We ran r²SCAN on ZnP2 (Pna21) (600 K) and found that its lattice thermal conductivity κL is 9.3 W m⁻¹ K⁻¹, its monoisotopic lattice thermal conductivity is 9.5 W m⁻¹ K⁻¹, its lattice thermal conductivity including grain-boundary scattering (100 nm grains) is 3.8 W m⁻¹ K⁻¹, its thermal diffusivity due to phonons is 4.6 mm²/s, its CV per unit volume is 2.02 MJ/(m³ K) and its anharmonic phonon linewidth as a percentage of phonon frequency (weighted by heat capacity) is 1.9. When LiSi (I41/a) is calculated with r²SCAN with spin–orbit coupling (remark: The undoped crystal's own electrons and holes change the coefficient by 10 μV/K or more up to 10¹⁹ per cm³ at 300 K, up to 10²⁰ at 600 K and up to 10²⁰ at 900 K, and the second set's often at heavier doping and lower temperature too. Those values, of which some even have their sign reversed, hang on the gap, and on giving electrons and holes the same relaxation time. r2SCAN usually makes a gap too narrow. HSE06 gives these bands a gap of 0.23 eV), the electrical conductivity per relaxation time σ/τ of the undoped material at 300 K is 0.71 ×10¹⁸ per Ω m s, the electrical conductivity per relaxation time σ/τ of the undoped material at 600 K is 3.2 ×10¹⁸ per Ω m s and the electrical conductivity per relaxation time σ/τ of the undoped material at 900 K is 7.8 ×10¹⁸ per Ω m s. When hole carriers in AuAgP3 (C2/m) is calculated with HSE06 with spin–orbit coupling, the thermoelectric power (TEP) at 600 K with doping of 1e+18 per cubic centimetre is 472 μV K⁻¹, the thermoelectric power (TEP) at 600 K with doping of 1e+19 per cubic centimetre is 298 μV K⁻¹, the thermoelectric power (TEP) at 600 K with doping of 1e+20 per cubic centimetre is 140 μV K⁻¹ and the thermoelectric power (TEP) at 600 K with doping of 1e+21 per cubic centimetre is 61 μV K⁻¹. We ran r²SCAN on AgCuS (Pnma) and found that its NLO coefficient d_powder is 0.00 pm/V and its largest nonlinear optical coefficient d with fundamental and second harmonic polarised in the same direction is 0.00 pm/V. When LiNaB2N2H10 (P-1) is calculated with r²SCAN, the phonon free energy Fph(50 K) is 206 meV atom⁻¹, the phonon free energy Fph(100 K) is 206 meV atom⁻¹, the phonon free energy Fph(200 K) is 200 meV atom⁻¹, the phonon free energy Fph(298 K) is 191 meV atom⁻¹, the phonon free energy Fph(600 K) is 142 meV atom⁻¹ and the phonon free energy Fph(1000 K) is 39 meV atom⁻¹. When Ir2ZnS4 (Fd-3m) is calculated with r²SCAN, the energy above the ground-state hull is 3 meV atom⁻¹, the energy of cohesion is 4.57 eV atom⁻¹, the density is 7.69 g cm⁻³ and the ΔHf (incl. SOC) is -0.641 eV atom⁻¹. We ran r²SCAN on TaCa2N3 (Cmc21) and found that its one-dimensional rms displacement of Ca atoms at 0 K is 0.046 Å, its one-dimensional rms displacement of Ta atoms at 0 K is 0.028 Å and its one-dimensional rms displacement of N atoms at 0 K is 0.056 Å. When EuGe3 (P63/mmc) is calculated with r²SCAN, the highest lattice vibrational frequency is 214 cm^-1, the mean phonon frequency is 114 cm^-1, the Debye temperature from the first moment of the phonon density of states is 218 K, the width of the widest forbidden frequency range between phonon bands is 23 cm^-1, the energy of zero-point lattice vibrations is 21.2 meV atom⁻¹ and the cv at 298 K is 0.262 J/(g K). We ran r²SCAN on Ag3WO3F3 (R3) and found that its refractive index n⊥ for polarisation normal to c is 2.064 and its refractive index for light polarized along the c axis is 1.870. When hole carriers in C2H8Li2N10O3 (P-1) is calculated with r²SCAN with spin–orbit coupling (remark: The holes are so heavy that they may hop rather than move in bands, which the calculation assumes), the maximum S²σ/τ at 300 K is 2.7 ×10¹⁰ W/(m K² s), the maximum S²σ/τ at 600 K is 1.8 ×10¹⁰ W/(m K² s) and the maximum S²σ/τ at 900 K is 1.8 ×10¹⁰ W/(m K² s). When InCu6O8 (Fm-3m) is calculated with r²SCAN (remark: may be too low, without LO-TO splitting), the highest lattice vibrational frequency is 591 cm^-1. We ran r²SCAN+rVV10 on InTe2Se (P21/m) and found that its density of states at the Fermi energy including spin-orbit interaction is 0.19 per eV per atom.